Simulation summary

crystal	symmetry	method	result
CuMnSb2	P-3m1	DFT (r2SCAN)	absorption of a small sphere in water (400 to 700 nm) 16 μm²/μm³; absorption of a small sphere in water (700 to 1350 nm) 3.8 μm²/μm³
BaLaON	Pmc21	r2SCAN shifted to the HSE06 gap	calculated onset above band gap 0.39 eV; onset of direct absorption at 10 per μm 3.22 eV; direct absorption at 589 nm 0.00 per μm; efficiency of an ideal solar cell 0.5 μm thick by direct absorption 10.3 %
SnAgCs2Cl6	I4/mmm	r2SCAN+rVV10	interband ε2 (3 eV) 1.4; interband ε2 (5 eV) 2.6
arsenic dioxide	C2/c	DFT (r2SCAN)	nearest neighbours (As–O) 1.81 Å
Cu2SrSeS	Cmcm	DFT (r2SCAN)	absorption of a small sphere in water (400 to 700 nm) 12 μm²/μm³; absorption of a small sphere in water (700 to 1350 nm) 2.8 μm²/μm³
Np2AgLi3S6	C2/m	DFT (r2SCAN)	formation energy -1.51 eV per atom
HfZrAl2	Amm2	DFT (r2SCAN)	absorption of a small sphere in water (400 to 700 nm) 15 μm²/μm³; absorption of a small sphere in water (700 to 1350 nm) 6.2 μm²/μm³
FeYbGe	C2/m	DFT (r2SCAN)	elastic constant (C46) 11.8 GPa
monoclinic CaGe2O5	-	DFT (r2SCAN)	electrons per atom (filled shells, Ge 4s) 0.6; band centre from the valence band top (filled shells, Ge 4s) -7.72 eV; electrons per atom (filled shells, Ge 4p) 1.0; band centre from the valence band top (filled shells, Ge 4p) -4.60 eV; electrons per atom (filled shells, O 2p) 5.1; band centre from the valence band top (filled shells, O 2p) -2.57 eV
BaYVO4	Pnma	r2SCAN+U	mean Bader basin volume (Ba) 22.3 Å³; mean Bader basin volume (Y) 12.1 Å³; mean Bader basin volume (V) 8.2 Å³; mean Bader basin volume (O) 13.4 Å³
Pb2LiBrCl4	C2/m	r2SCAN+rVV10	electron effective mass 0.41 electron masses
K2TlGa3F12	R-3m	DFT (r2SCAN)	electrons per atom (filled shells, Ga 4s) 0.4; band centre from the valence band top (filled shells, Ga 4s) -6.89 eV; electrons per atom (filled shells, Ga 4p) 0.6; band centre from the valence band top (filled shells, Ga 4p) -4.86 eV; electrons per atom (filled shells, F 2p) 5.6; band centre from the valence band top (filled shells, F 2p) -3.27 eV
Cs2OsCl5F	I4mm	r2SCAN+rVV10	nearest neighbours (Os–F) 1.92 Å; nearest neighbours (Os–Cl) 2.30 Å; nearest neighbours (Cs–Cl) 3.54 Å
BiTl3Sb2Te6	C2/m	r2SCAN+rVV10	electron mass (at 3° from the normal to the ab plane) 0.17 m_e; electron mass (across that direction) 0.13 m_e
AmNi2GeP	I4mm	DFT (r2SCAN)	states at the Fermi level 0.71 per eV per atom
Li2Sr2AlP3O12	P2_1/c	DFT (r2SCAN)	nearest neighbours (P–O) 1.52 Å; nearest neighbours (Al–O) 1.84 Å; nearest neighbours (Li–O) 1.89 Å; nearest neighbours (Sr–O) 2.54 Å